DFT results

Compound & Method & Remark & Rate per path of hopping along the step's foot (25 °C) [s⁻¹] & Rate per path of hopping along the step's foot (100 °C) [s⁻¹] & Rate per path of hopping along the step's foot (250 °C) [s⁻¹] & Rate per path of hopping along the step's foot (400 °C) [s⁻¹] \\
\hline
single iron adatom at an A-type step, with its square microfacet, on Re(0001) & transition-state theory on RPBE with r2SCAN+rVV10's prefactor & the same calculation in r2SCAN+rVV10 missed its lab check on barriers & 8.0 & 1900 & 910000 & 2.8e+07 \\